We ran r²SCAN+SOC on LiLaGe2 in Pnma (remark: The undoped crystal's own electrons and holes change the coefficient by 10 μV/K or more up to 10²¹ per cm³ at 300 K, up to 10²¹ at 600 K and up to 10²¹ at 900 K, and the second set's often at heavier doping and lower temperature too. Those values, of which some even have their sign reversed, hang on the overlap, and on giving electrons and holes the same relaxation time. r2SCAN can close a real gap. HSE06 gives these bands no gap) and found that its intrinsic σ/τ along the a axis at room temperature is 57 ×10¹⁸ per Ω m s, its intrinsic σ/τ along the a axis at 600 K is 56 ×10¹⁸ per Ω m s, its intrinsic σ/τ along the a axis at 900 K is 55 ×10¹⁸ per Ω m s, its intrinsic σ/τ along b at room temperature is 140 ×10¹⁸ per Ω m s, its intrinsic σ/τ along b at 600 K is 150 ×10¹⁸ per Ω m s and its intrinsic σ/τ along b at 900 K is 150 ×10¹⁸ per Ω m s.
We ran r²SCAN+rVV10 on AgIn3P2Te2 in P-4m2 and found that its formation energy is -0.3 eV per atom.